First-principles data

PtSi (Pnma), N at a vacancy of Pt near Pt on Si's site; PBEsol (remark: not checked against measurements; the crystal distorts easily, so it may depend on the cell; may not be converged with the cell's size; may depend on the cell's size); formation energy relative to that of off-center N on Si's site: -1.27 eV